Computed values

| compound | system | functional | remark | ΔE_seg,FS from substitutional bulk Mo, minimum-energy site on either fracture surface, negative if bound [eV] |
|---|---|---|---|---|
| palladium at the Σ5 (310)[001] symmetric tilt grain boundary in bcc molybdenum | A = 0.78 nm² per solute | DFT-r2SCAN | not checked against measurements | -1.95 |